{"compound": "rock-salt MgO", "system": "Ti-vacancy pair (Ti_Mg–V_O), charge 0, spin 1, about C4v symmetry, nucleus: Mg with 5 O at 2.09 to 2.12 Å, 2.9 Å from the atom with the most spin, mean of 4 alike", "method": "r2SCAN on HSE06 geometries", "CQ(²⁵Mg) [MHz]": -1.46, "net unpaired spin inside the atomic Voronoi polyhedron [electrons]": 0.044}
{"compound": "alpha-Al₂O₃", "system": "Ge-Mg pair (Ge_Al–Mg_Al), charge +1, spin 1/2, about C1 symmetry, nucleus: Mg with 6 O at 1.93 to 2.11 Å, part of the defect, 2.01 Å from the atom with the most spin", "method": "r2SCAN on HSE06 geometries", "remark": "HSE06, which gave the structure, may spread the hole too far; the sign means little, as η is near 1", "CQ(²⁵Mg) [MHz]": -6.00}
{"compound": "4H-SiC", "space_group": "P63mc", "system": "Mg on Si's site next to Sc on Si's site, 4H polytype, charge +1, spin 2, on the hexagonal site of Si and the quasi-cubic site of Si, about Cs symmetry, nucleus: Mg with 4 C at 2.09 to 2.15 Å, part of the defect, 5.08 Å from the atom with the most spin", "method": "r2SCAN on HSE06 geometries", "remark": "the ground state is unsure", "CQ(²⁵Mg) [MHz]": -0.91, "net unpaired spin inside the atomic Voronoi polyhedron [electrons]": 0.147}
{"compound": "diamond (C)", "system": "Mg-O pair (Mg_C–O_C), charge -1, spin 1/2, about Cs symmetry, nucleus: Mg with 1 O at 1.75 Å and 10 C at 1.84 to 2.56 Å, part of the defect, 2.55 Å from the atom with the most spin", "method": "r2SCAN on HSE06 geometries", "CQ(²⁵Mg) [MHz]": 15.3, "net unpaired spin inside the atomic Voronoi polyhedron [electrons]": 0.007}